Computed values

r2SCAN meta-GGA gives YAl2Ge2 in P-3m1 a theoretical energy gap of 0.0 eV.